Calculated properties

| compound | system | functional | remark | result |
|---|---|---|---|---|
| the reaction SiBr3CH3* → SiBr3* + CH3* on Si-terminated HfSi(210) (axes b < c < a) | - | optB88-vdW//rev-vdW-DF2 | not checked against measurements | reaction energy (each species adsorbed separately) -0.81 eV |
| dissociation of adsorbed HCOOH into adsorbed COOH and H on CH2CHCH2-precovered Rh(111) (3.0 CH2CHCH2 per nm²) | periodic surface cell of 1.01 square nanometres | rev-vdW-DF2 | not checked against measurements | reaction energy (each species adsorbed separately) -0.71 eV |
| GeSe2 in the amorphous state | reaction Se-Se + CH3OH → Se-OCH3 + H-Se of one molecule with one Se-Se bond, representative 2.35 Å Se–Se bond, attacked Se with 1 Se + 1 Ge neighbours, leaving Se with 1 Se + 1 Ge at 97° to the bond | r2SCAN+rVV10 | this method missed its lab check on reaction energies; a learned potential made the glass; includes a lasting rearrangement of the glass | reaction energy (from the free gas and the empty glass, negative if favourable) 1.25 eV |
| cleavage of surface-bound AlH into adsorbed Al and H atoms on the Al-terminated (100) facet of NiAl | - | r2SCAN+rVV10//rev-vdW-DF2 | this method puts whole depositions too far uphill | reaction energy (each species adsorbed separately) -0.34 eV |